First-principles data

Calculations on S substituting for O (site 2 of 4) in SrBi2O4 (C2/m) (1 in 16) with DFT (PBEsol) (remark: doubtful: it includes the strain energy of another functional's geometry) yield a ΔE_sub of 1.61 eV.